Within PBEsol on r2SCAN+rVV10 geometries, a slab model of the orthorhombic Pca21 Hf<sub>0.5</sub>Zr<sub>0.5</sub>O<sub>2</sub> (101) surface (free-standing, 6 cation layers) (polar axis c, Hf and Zr in alternate planes, with 3 H2O taken up on each face and 1 × (H⁺ taken off on the positive face and H⁺ added on the negative face) per 37 Å² cell) (remark: not checked against measurements) is found to have a γ<sub>surf</sub> (mean of both faces, relative to the crystal and free H2O at 0 K) of -0.17 J m-2, a relative energy ΔE taking the bulk m-phase (P21/c) and isolated H<sub>2</sub>O at 0 K as zero of -11.9 meV per cation, an energy of the uncleaved crystal above the bulk monoclinic phase (space group P21/c) of 55.2 meV per cation and a cumulative H<sub>2</sub>O adsorption energy per cell on the initially bare film (negative if energetically favoured) of -9.060 eV. Cl on C's site next to a vacancy of C in 4H-SiC (P63mc) (on the hexagonal site of C and the hexagonal site of C, net spin 0 μB at charge +1 and 1 μB at charge 0) was studied in DD-r2SCAN + one-dimensional multiphonon theory with HSE06 coupling (remark: the carrier changes its orbital on the way; from an extrapolated curve; near or past the s-wave limit, so it only shows fast capture; such values missed their lab check badly, and real capture can be far faster), where its direct multiphonon electron capture cross-section at 300 K, charge state +1 equals 9.3e-14 cm². Within ωB97M(2) with measured sublimation enthalpies, the reaction IrF6(g) + 3 chd(g) → Ir(s) + 3 C6H6(g) + 6 HF(g) (chd: 1,3-cyclohexadiene) (remark: the same calculation in ωB97M-V missed its lab check) is found to have a ΔH<sub>rxn</sub>(298 K) of -7.82 eV. Within DFT (r2SCAN), Al (#225) (in shear on (110) along [1-10], other stresses relaxed) is found to have an Al–Al distance for the most elongated Al–Al neighbor pair under 0% shear strain of 2.820 Å, an Al–Al distance for the most elongated Al–Al neighbor pair under 1.4% shear strain of 2.830 Å, an Al–Al distance for the most elongated Al–Al neighbor pair under 3.5% shear strain of 2.846 Å, an Al–Al distance for the most elongated Al–Al neighbor pair under 7% shear strain of 2.875 Å, an Al–Al distance for the most elongated Al–Al neighbor pair under 10.5% shear strain of 2.907 Å and an Al–Al distance for the most elongated Al–Al neighbor pair under 14% shear strain of 2.941 Å. interfacial Ti in the Ru(0001)/β-Si<sub>3</sub>N<sub>4</sub>(0001) coincidence-lattice supercell (most stable interstitial site, one solute atom per 1.58 nm², matched at 25:3 surface cells, rotated by 30°, Si3N4 strained by 2.6% and 2.6%) was studied in DFT (r2SCAN) (remark: not checked against measurements; an idealized interface, with no sites tried inside the Si3N4), where its segregation energy relative to a substitutional site in bulk Ru (negative = favorable segregation) equals -1.00 eV. Within r2SCAN-D4//ωB97X-D3(BJ), the gas-phase ligand exchange Ru(CH3)Cp(CO)2 + Si2H6 → RuHCp(CO)2 + CH3SiH2SiH3 (remark: not checked against measurements) is found to have a H(products) − H(reactants) at 298 K of -66.8 kJ/mol. Within DFT (r2SCAN), the Al-terminated θ-CuAl2(110) / Si-terminated fluorite NiSi2(111) junction (listed from the bottom up, matched at 4:7 surface cells, strained by up to 2.5%, each crystal's close-packed rows turned from the last one's by 9°) (remark: this method missed its lab check; an idealized interface; a lower structure may exist) is found to have a work of adhesion between CuAl<sub>2</sub> (bottom) and NiSi<sub>2</sub> (top) of 1.65 J m-2. the gas-phase reaction POCl3 → POCl2 + Cl was studied in ωB97M(2)//PBE0-D3(BJ), where its bond dissociation energy at 298 K (as an enthalpy) equals 360.8 kJ/mol.